DFT results

## CuScSn (F-43m, #216), (110)-oriented surface
r2SCAN results
surface energy: 1.59 J m-2